Within harmonic transition-state theory on RPBE//rev-vdW-DF2, the reaction MoCp(CO)2(NO)* → MoCp(CO)2* + NO* on Mo(110) precovered with 6.8 O per nm² (supercell area of 1.75 nm²) (remark: only an estimate, as no saddle converged; may be too fast, as any rise to the separated fragments isn't counted) is found to have a log₁₀ of the reaction probability per gas-surface collision at 300 °C, without blocking by the layer of 0.0.

CH3CH(CH3)OH(ads) → CH3CH(CH2)OH(ads) + H(ads) on Ru(0001) with 0.6 nm⁻² of preadsorbed para-cymene (1.59 nm² cell, cymene: p-cymene) was studied in harmonic transition-state theory on r2SCAN+rVV10//rev-vdW-DF2 (remark: the same calculation in rev-vdW-DF2 missed its lab check on clean surfaces' barriers; any barrier to entering the layer is left out; may be too fast, as any rise to the separated fragments isn't counted), where its log₁₀ of the reaction probability per gas-surface collision at 300 °C, without blocking by the layer equals -0.6.